{"formula": "rutile SnO2", "sg": "P42/mnm", "case": "Ta on Sn's site next to a vacancy of Sn, in the lowest form on its migration path", "xc": "r²SCAN", "remark": "not checked against measurements", "lowest eigenvalue of the elastic dipole tensor in charge state -3, with the Fermi level at the VBM (positive for lattice expansion) [eV]": 4.5, "middle eigenvalue of the elastic dipole tensor, charge state -3, EF at the valence band maximum (positive for lattice expansion) [eV]": 9.5, "highest principal component of the elastic dipole tensor, P_max (charge state -3, Fermi level at the valence band maximum, positive for expansion of the host) [eV]": 11.1}
{"formula": "gas-phase dissociative ionization e⁻ + CoH(iPr-amd) → Co(iPr-amd) + H⁺ + 2 e⁻", "case": "iPr-amd: N,N'-diisopropylacetamidinato", "xc": "r2SCAN-D4//ωB97X-D3(BJ)", "remark": "not checked against measurements", "minimum energy thermochemically required for the reaction at 0 K [eV]": 16.64}
{"formula": "amorphous Ga2O3", "case": "O atom (neighbours Ga at 1.86 Å (which has 4 O), Ga at 1.91 Å (4 O), Ga at 2.06 Å (4 O); 5.71 Å from the defect) at an O vacancy holding one H (charge 0; as H on metal; the missing O was bonded to 3 Ga; nearest metals Ga at 1.5 Å, Ga at 2.0 Å, Ga at 3.0 Å, Ga at 3.2 Å and Ga at 3.3 Å)", "xc": "LAK on r2SCAN geometries", "remark": "a learned potential made the glass; this form is never the stable one in HSE06", "integrated s spin density within the atom's PAW sphere [electrons]": 0.020, "p-projected spin density integrated over the atomic PAW sphere [electrons]": 0.069}
{"formula": "zinc-blende CdTe", "sg": "F-43m", "case": "vacancy of Cd, charge -2, atom: Cd with 4 Te at 2.78 to 2.88 Å, 4.5 Å from the defect", "xc": "r2SCAN ΔSCF", "remark": "such values missed their lab check, which had only other elements", "binding-energy shift of the Cd 3d photoemission peak from its position in the defect-free material [eV]": -0.61, "initial-state Cd 3d binding-energy shift with respect to the pristine crystal [eV]": -0.61, "final-state contribution to the Cd 3d core-level shift relative to the perfect crystal [eV]": 0.00}
{"formula": "amorphous indium gallium zinc oxide with an atomic ratio of In:Ga:Zn = 2:3:1", "case": "13 O atoms (those within 4 Å of the defect) at an O vacancy (charge +2; the missing O was bonded to 1 In, 1 Ga and 1 Zn; nearest metals Zn at 1.7 Å, Ga at 1.9 Å, In at 2.3 Å, Ga at 3.5 Å and Ga at 3.8 Å)", "xc": "r²SCAN", "remark": "not checked against measurements; a learned potential made the glass; without the cell's charged background, about 0.2 eV higher per unit of positive charge", "average initial-state O 1s core-level binding energy shift relative to the same atoms in the defect-free structure [eV]": 0.34}
{"formula": "the transition state of the gas-phase oxidative addition Rh(Me-amd)(CO) + CH3CH2I → Rh(Me-amd)(C2H5)I(CO)", "case": "singlet path; Me-amd: N,N'-dimethylacetamidinate", "xc": "ωB97X-D3(BJ)", "magnitude of the imaginary vibrational frequency [cm^-1]": 290, "net Hirshfeld charge on the first reactant moiety [e]": -0.06}
{"formula": "system of one Si atom and a single unsupported 1H-WSe2 sheet without defects", "case": "at its landing site", "xc": "r2SCAN+rVV10", "largest harmonic wavenumber from the guest-only partial Hessian (sheet frozen) [cm^-1]": 247}
{"formula": "wurtzite ZnO:Li (8.33% of cation sites) with compensating O vacancies (4.17% of O sites)", "case": "stress-free, single Zn44Li4O46 special quasirandom structure, lowest-barrier path found without constraints for polarization reversal in 48 formula units", "xc": "r²SCAN", "remark": "not checked against measurements", "ΔEsw (switching barrier) [meV per formula unit]": 46.9}